Mo3SeS5 [Cm, no. 8], 2D form, number of layers: 1
functional: vdW-DF-cx
remark: doubtful
electron affinity: 4.01 eV

PtS2, sheet
functional: DFT-PBEsol
electron affinity: 4.64 eV

HfSnS4 [P2/m], sheet, 2 layers
functional: r2SCAN+rVV10
electron affinity: 6.30 eV

B3 AlP (110) surface, 11.6 Å thick layer
functional: DFT-PBEsol
electron affinity: 4.60 eV